compound  case  theory  remark  result
β-Si3N4(0001) bearing 6.0 NH2 groups and 6.0 NH groups per nm²  reaction N-H* + SiH(NMe2)3 → N-Si(NMe2)3* + H2 (first ligand exchange), 1.50 nm² slab cell  r2SCAN+rVV10  not checked against measurements  reactant adsorption energy (negative if bound) -0.63 eV; reaction energy ΔE, separated reactants → separated products -0.71 eV; energy change from separated reactants to products still adsorbed on the surface -0.17 eV
α-cristobalite SiO2 cut along the (101) plane and hydroxylated to 4.9 Q³ Si–OH groups per nm²  etch step (*NH)2(*O)SiF + H2O(g) → (*NH)2SiF(OH) + *OH (H2O breaking the Si-O back bond; NH in place of two of the site's O neighbours), periodic slab with a lateral area of 1.63 nm²  r2SCAN+rVV10  not checked against measurements  E_ads of the reactant (negative if bound) -0.72 eV; E_rxn (product minus isolated reactants) 0.13 eV; net energy change from non-interacting reactants to product at the preferred site among those tested -0.02 eV
otherwise Cl-terminated Si(001)-(2×1)  reaction GeH4(g) → GeH3* + H* (dissociative adsorption) at the two atoms of one dimer (bare Si and bare Si), 2.36 nm² slab cell  rev-vdW-DF2//r2SCAN+rVV10  not checked against measurements  reactant adsorption energy (negative if bound) -0.58 eV; energy change on going from the separated reactants to the product -2.32 eV
fluorinated β-Ga2O3(010) with 11.6 F/nm²  ligand transfer F* + SiCl4 → Cl* + SiFCl3, which hands Cl to a top Ga atom (originally bonded to 3 F and 2 O; already with 1 Cl in place of as many F), lateral cell area of 1.37 nm²  rev-vdW-DF2//r2SCAN+rVV10  not checked against measurements; the surface is metastable, as it has a lower form  reactant adsorption energy before reaction (negative means binding) -0.47 eV; overall reaction energy, separated reactants to separated products -0.53 eV; reaction energy with products still adsorbed, relative to the separated reactants -0.93 eV; desorption energy of the gaseous reaction product 0.40 eV